Cs4RbAu2H (C2/m) by r²SCAN → bare conduction-electron plasma energy Ep 1.82 eV, minimum unscreened plasma energy over polarizations 1.39 eV, absorptance averaged over the solar spectrum in the opaque limit 78 %, visible light transmittance of a 10 nm film 88 %, hyperbolic bandwidth 0.00 eV, mean ε2 over 800–2500 nm (interband only, no Drude term) 5.7
Co5 Ga2 Mn1 (I4/mmm) by r²SCAN → bare conduction-electron plasma energy Ep 5.13 eV, minimum unscreened plasma energy over polarizations 5.06 eV, lowest bulk plasmon energy 16.46 eV, negative of the ratio of the real to the imaginary part of the permittivity at 633 nm 0.14, absorptance averaged over the solar spectrum in the opaque limit 40 %, visible light transmittance of a 10 nm film 26 %
In1 Pt5 (C2/m) by r²SCAN → bare conduction-electron plasma energy Ep 5.30 eV, minimum unscreened plasma energy over polarizations 4.11 eV, lowest bulk plasmon energy 23.61 eV, negative of the ratio of the real to the imaginary part of the permittivity at 633 nm 0.67, absorptance averaged over the solar spectrum in the opaque limit 29 %, visible light transmittance of a 10 nm film 23 %
Dy1 Ni1 Zn1 (P6̄2m) by r²SCAN → bare conduction-electron plasma energy Ep 3.89 eV, minimum unscreened plasma energy over polarizations 3.31 eV, lowest bulk plasmon energy 14.45 eV, negative of the ratio of the real to the imaginary part of the permittivity at 633 nm 0.23, absorptance averaged over the solar spectrum in the opaque limit 36 %, visible light transmittance of a 10 nm film 25 %
NbO (Pm-3m) by r²SCAN → bare conduction-electron plasma energy Ep 5.38 eV, lowest bulk plasmon energy 6.78 eV, negative of the ratio of the real to the imaginary part of the permittivity at 633 nm 0.05, absorptance averaged over the solar spectrum in the opaque limit 42 %, visible light transmittance of a 10 nm film 22 %, mean ε2 over 800–2500 nm (interband only, no Drude term) 20
Al3 Cu2 Ru1 (P4/mmm) by r²SCAN → bare conduction-electron plasma energy Ep 5.56 eV, minimum unscreened plasma energy over polarizations 4.33 eV, lowest bulk plasmon energy 19.28 eV, negative of the ratio of the real to the imaginary part of the permittivity at 633 nm 0.14, absorptance averaged over the solar spectrum in the opaque limit 40 %, visible light transmittance of a 10 nm film 30 %
SrAuAl2 (Cmcm) by r²SCAN → bare conduction-electron plasma energy Ep 3.56 eV, minimum unscreened plasma energy over polarizations 2.55 eV, lowest bulk plasmon energy 12.93 eV, negative of the ratio of the real to the imaginary part of the permittivity at 633 nm 0.42, absorptance averaged over the solar spectrum in the opaque limit 38 %, visible light transmittance of a 10 nm film 33 %
Ag6 Al1 Mg5 (Immm) by r²SCAN → bare conduction-electron plasma energy Ep 7.47 eV, minimum unscreened plasma energy over polarizations 7.20 eV, lowest bulk plasmon energy 8.18 eV, negative of the ratio of the real to the imaginary part of the permittivity at 633 nm 0.24, absorptance averaged over the solar spectrum in the opaque limit 22 %, visible light transmittance of a 10 nm film 16 %
Al2 Cu4 Hf1 Sr1 (P6̄m2) by r²SCAN → bare conduction-electron plasma energy Ep 3.85 eV, minimum unscreened plasma energy over polarizations 1.96 eV, lowest bulk plasmon energy 13.50 eV, absorptance averaged over the solar spectrum in the opaque limit 44 %, visible light transmittance of a 10 nm film 28 %, hyperbolic bandwidth 0.14 eV
Ba1 Ge1 (Cmcm) by r²SCAN → bare conduction-electron plasma energy Ep 1.84 eV, minimum unscreened plasma energy over polarizations 0.84 eV, lowest bulk plasmon energy 9.36 eV, absorptance averaged over the solar spectrum in the opaque limit 60 %, visible light transmittance of a 10 nm film 33 %, hyperbolic bandwidth 0.00 eV
As3 Ge1 Ni4 Y2 (P4̄m2) by r²SCAN → bare conduction-electron plasma energy Ep 3.77 eV, minimum unscreened plasma energy over polarizations 2.93 eV, lowest bulk plasmon energy 17.92 eV, absorptance averaged over the solar spectrum in the opaque limit 45 %, visible light transmittance of a 10 nm film 29 %, hyperbolic bandwidth 0.00 eV
C3 Sc1 Ta2 (Immm) by r²SCAN → bare conduction-electron plasma energy Ep 5.37 eV, minimum unscreened plasma energy over polarizations 4.73 eV, lowest bulk plasmon energy 18.23 eV, absorptance averaged over the solar spectrum in the opaque limit 50 %, visible light transmittance of a 10 nm film 42 %, hyperbolic bandwidth 0.00 eV
LaAuSi (P-6m2) by r²SCAN → bare conduction-electron plasma energy Ep 3.01 eV, minimum unscreened plasma energy over polarizations 2.34 eV, lowest bulk plasmon energy 13.29 eV, absorptance averaged over the solar spectrum in the opaque limit 51 %, visible light transmittance of a 10 nm film 39 %, hyperbolic bandwidth 0.00 eV
Nb3 Ta1 W4 (Pmmm) by r²SCAN → bare conduction-electron plasma energy Ep 7.79 eV, minimum unscreened plasma energy over polarizations 7.34 eV, lowest bulk plasmon energy 14.62 eV, negative of the ratio of the real to the imaginary part of the permittivity at 633 nm 0.25, absorptance averaged over the solar spectrum in the opaque limit 34 %, visible light transmittance of a 10 nm film 24 %
Mo1 V3 W2 (Cmmm) by r²SCAN → bare conduction-electron plasma energy Ep 6.40 eV, minimum unscreened plasma energy over polarizations 5.81 eV, lowest bulk plasmon energy 10.78 eV, negative of the ratio of the real to the imaginary part of the permittivity at 633 nm 0.08, absorptance averaged over the solar spectrum in the opaque limit 35 %, visible light transmittance of a 10 nm film 17 %
Al1 B4 Nb1 (Immm) by r²SCAN → bare conduction-electron plasma energy Ep 5.09 eV, minimum unscreened plasma energy over polarizations 4.78 eV, lowest bulk plasmon energy 21.68 eV, absorptance averaged over the solar spectrum in the opaque limit 45 %, visible light transmittance of a 10 nm film 30 %, hyperbolic bandwidth 0.00 eV